{"compound": "Li2RuSi", "space_group": "F-43m", "method": "r2SCAN", "magnetic moment [Bohr magnetons per atom]": 0.00}
{"compound": "Sc2Ir2CdSb2", "space_group": "P-4m2", "method": "r2SCAN+rVV10", "density [g cm⁻³]": 10.17, "cohesive energy (E_coh) [eV per atom]": 5.01, "DOS at the Fermi level [per eV per atom]": 0.027}